Computed values

FeSr₃Ge₂O₉ in P3̄m1
functional: r2SCAN+U
ratio of absorption cross-section to particle volume for a small sphere suspended in water at wavelengths of 400 to 700 nm: 6.7 μm²/μm³
ratio of absorption cross-section to particle volume for a small sphere suspended in water at wavelengths of 700 to 1350 nm: 16 μm²/μm³

Fe₅Mn₂V in I4/mmm
functional: r2SCAN meta-GGA
ratio of absorption cross-section to particle volume for a small sphere suspended in water at wavelengths of 400 to 700 nm: 12 μm²/μm³
ratio of absorption cross-section to particle volume for a small sphere suspended in water at wavelengths of 700 to 1350 nm: 4.3 μm²/μm³